DFT results

At the HSEsol level, the orthorhombic AgSnCrSe3(010) surface (Cmcm, orthorhombic) (t_film = 14.4 Å) shows a highest spin moment of any atom of 3.144 μB. At the BEEF-vdW level, tetragonal MoCo8 (I4/mmm, tetragonal) (remark: doubtful) shows an average DOS within approximately ±0.2 eV of the Fermi level of 1.232 states/eV per atom, a degree of spin polarisation around EF of -60.26 % and a highest spin moment of any atom of 1.321 μB.